Q: What does r2SCAN+rVV10 give for tBuNH2 adsorbed on hydroxylated monoclinic HfO2(-111), with 2.3 terminal OH and 2.3 bridging OH per nm² (adsorbed as the whole molecule, 0.76 per square nanometre)?
A: The shortest N_ads–Hf_surf bond distance is 2.41 Å, the d_min(H···O) for N-H···O hydrogen bonds donated by the adsorbate is 1.88 Å, the largest adsorption-induced change in C-N bond length is 0.024 Å and the largest adsorption-induced change in N-H bond length is 0.014 Å.